First-principles data

Compound, Space group, Case, Theory, Remark, Result
L12 TaRh₃, -, "Pt_{Ta} center, 1 in 8", HSE06, -, N(E) within ~0.4 eV of E_F 0.502 states/eV per atom
NbRu₂NiAl₂, Amm2, "(010)-oriented surface, 6.3 Å film", vdW-DF3-opt1, -, calculated band gap 0.0 eV
Hf₂NbAl, Cmcm, "(010)-oriented surface, 9.9 Å film", TM, doubtful: it includes the strain energy of another functional's geometry, specific surface energy 2.4 J m⁻²
TiMoC, R3m, "S substituting for C (site 2 of 2), 1 in 8", r2SCAN+SOC, -, substitution energy 0.6 eV
BaAu₂GaAl, I-4m2, "(100)-oriented surface, 4.5 Å film", WC, -, workfunction 3.3 eV
Mg₂Au, Pnma, "V_{Mg}× center (site 1 of 2), 24-atom cell, Mg-rich", HSE06, doubtful: it includes the strain energy of another functional's geometry, energy of formation 1.1 eV
IrIn2, I4/mcm, "(101) surface, 12.8 Å film", GAM, doubtful: it includes the strain energy of another functional's geometry, specific surface energy 1.0 J m⁻²
Hg₂Zn₂S₃Te, P3m1, "(11-20)-oriented surface, 8.1 Å film", MACE-MPA-0 (machine-learned potential), -, specific surface energy 0.1 J m⁻²